Simulation summary

* vanadium(II) oxide (space group R-3m, no. 166), initially C2/m: PBEsol formation energy from the elements -1.77 eV per atom [measured: VO (Fm-3m): formation enthalpy -420 kJ/mol, or -2.2 eV/atom (298 K)]
* SrPtPb (space group P63/mmc): MACE-MPA-0 (machine-learned potential) formation energy from the elements -0.60 eV per atom